Calculated properties

Calculations on the etch step (*Si)2(*SiH)SiF + F2(g) → (*Si)(*SiH)SiF2 + *SiF (F2 breaking the Si-Si back bond) on Si(100)-(2×1) slab fully H-capped at the dimers, one H per dimer atom (1.18 nm² cell) with r2SCAN+rVV10 yield a zero-point correction to the reaction energy (from the separated reactants to the product) of 0.07 eV.